compound	space group	case	functional	remark	result
UCo4B	P6/mmm	S substituting for B, 16.7% S	r²SCAN	doubtful	density of states within about 0.4 eV of the Fermi level 0.889 states/eV per atom; spin polarisation near the Fermi level -50.72 %; net spin moment of the cell 6.289 μB; largest spin moment on one atom 2.360 μB
SnFe2U2	P4/mbm, No. 127	(100) surface plane, 3.6 Å film	vdW-DF-cx+SOC	-	density of states within about 0.2 eV of the Fermi level 2.145 states/eV per atom; largest spin moment on one atom 1.720 μB; largest orbital moment on one atom, in size 1.696 μB
Ru7Zr4Ge6	Im-3m, No. 229	-	HSEsol	-	density of states within about 0.4 eV of the Fermi level 0.222 states/eV per atom
Ni3B	Cmcm, No. 63	Co_Ni (14-fold site), 1 in 18	HSE	-	substitution energy -0.14 eV
Ta8Pd	I4/mmm	(100) surface, 9.6 Å film	LDA	-	density of states within about 0.2 eV of the Fermi level 1.103 states/eV per atom
half-Heusler PtTiGe	-	Nb_Ti, 1 in 8	LDA	-	calculated widest gap near the Fermi level 0.878 eV; calculated gap between filled and empty levels 0.000 eV
BiPd2Sr	Pna2_1, No. 33	(010) surface plane, 9.7 Å film	WC	doubtful: it includes the strain energy of another functional's geometry	surface energy 0.97 J/m2
RhBa6Sb2	P31m, No. 157	neutral H_i, 27-atom cell, from the pure elements	rev-vdW-DF2	doubtful: it includes the strain energy of another functional's geometry	formation energy -0.66 eV
AgZrHfMg	-	slab model of the (110) surface, about 9 Å thick	GGA-PBEsol	-	density of states within about 0.2 eV of the Fermi level 0.914 states/eV per atom
Mg4In3	P63/m	(0001) surface, 13.2 Å film	LDA	doubtful: it includes the strain energy of another functional's geometry	surface energy 0.59 J/m2
Sc4HfN4	R-3m	-	GGA-PBEsol	-	lowest optical phonon at the zone centre (negative if imaginary) 101.6 cm⁻¹
Cu2Ag7	C2/m, No. 12	(100) surface plane, 8.6 Å film	GGA-PBEsol	-	work function 4.39 eV